With r2SCAN, we obtain for Al₂CoSi₂ [C2/m, #12] a volume per atom of 13.9 Å³/atom.
Calculations on BiIn₂Cu [R3m, #160] with SevenNet-0 (machine-learned potential) yield a volume per atom of 25.2 Å³/atom.
With r2SCAN, we obtain for Al₃Ni₂Co₃Ti₂ [P4mm, #99] (remark: doubtful) a R(589 nm) of 44.14 %, a real part of the complex refractive index at 589 nm of 3.227, an extinction coefficient at 589 nm of 2.289, a real part of the complex refractive index at 193 nm of 1.669 and an extinction coefficient at 193 nm of 2.247.
With Hartree-Fock, we obtain for ZnMg₃SeS₂Te [C2, #5] (remark: doubtful: it includes the strain energy of another functional's geometry) a configurational energy relative to the ordered Pmm2 structure containing 57% unlike pairs of -2.703 meV/atom.
Calculations on RbAlAsH [P63mc] with MACE-MPA-0+D3(BJ) (machine-learned potential) yield a B_0 of 38 GPa.
With PET-OMat-S (machine-learned potential), we obtain for Al₂NiS₄ [C2/m, #12] (remark: not the ground state) an arithmetic mean of the Voigt and Reuss shear moduli of 34.62 GPa, an isotropic Young's modulus in the Voigt–Reuss–Hill (VRH) scheme of 90.57 GPa, a Poisson's ratio from the Hill-averaged bulk and shear moduli of 0.308, a longitudinal wave speed c_L in a polycrystal of 6.048 km s⁻¹, an aggregate shear-wave velocity V_S of 3.185 km s⁻¹ and a Θ_D (elastic) of 414.4 K.
With PBEsol+U, we obtain for LuMg₆Ca [P6̄m2, #187] a volume per atom of 24.8 Å³/atom.
With r²SCAN+D3(BJ), we obtain for Sb₄Se₃ [R3̄m, #166] (+3% isotropic strain within the (0001) plane) a volume per atom of 28.7 Å³/atom.
With r²SCAN+rVV10, we obtain for PbSnFe [Ima2, #46] (opposite spins on successive (110) layers) a DOS within ~0.4 eV of E_F of 0.671 states/eV per atom and a largest local magnetic moment (spin contribution) of 2.856 μ_B.
With SevenNet-l3i5 (machine-learned potential), we obtain for L12 Pt₃Ge [Pm3̄m, #221] a B_0 of 214 GPa.
With HSE06, we obtain for VLuPO [Pmma, #51] (+2% isotropic strain within the (100) plane) a magnetic moment of 0.00 μ_B/atom.
With MACE-MPA-0 (machine-learned potential), we obtain for CuSc₃O [P4/mbm, #127] a volume per atom of 16.2 Å³/atom.
With PBEsol, we obtain for Pd₃Co₂ [C2/m, #12] a magnetic moment of 0.96 μ_B/atom.
With PBEsol+DMFT, we obtain for CuCo₄Ta [F4̄3m, #216] (ε_biax = +4.5% in the (001) plane, all other strains zero) a largest paramagnetic-state d-shell local moment at long times of 0.468 μ_B, a maximum instantaneous local moment of a d shell of 1.514 μ_B and a quasiparticle mass enhancement factor m*/m_b of 1.774.
With HSE06, we obtain for SnPb2STe2 [Imm2] a calculated direct band gap of 0.521 eV.
Calculations on Pb₂Cu₂LaCa [P3̄m1, #164] with r2SCAN yield a DOS within ~0.2 eV of E_F of 0.482 states/eV per atom.